DFT results

gaseous Ga(OCH3)3 by HSE06-D3(BJ)//r2SCAN+rVV10 (remark: only r2SCAN+rVV10 has a lab check's verdict) → energy of dimerization per dimer, negative for a bound dimer -2.07 eV